Simulation summary

compound; symmetry; case; theory; computed maximum gap around the Fermi energy [eV]; computed occupied-unoccupied gap [eV]
Tl₂ZnI₄; #4; neutral missing zinc atom, simulation box of 28 atoms; DFT (PBEsol); 2.184; 0.378